Simulation summary

At the HSE06 ΔSCF on r²SCAN+rVV10 geometries level, an Al atom (bonded to O and 2 C, and to O of the surface) of intact adsorbed AlMe2(OiPr) on hydroxylated α-Al2O3(0001) slab carrying 15.3 bridging OH groups per square nanometer of surface (surface concentration Γ = 0.73 nm⁻²) (remark: its lab check passed, but had no case like this; its calibration, in a metal, may not carry over) shows a core-level Al 2p3/2 binding energy (from the vacuum level of the adsorbate-free surface, calibrated to one measured line) of 77.14 eV.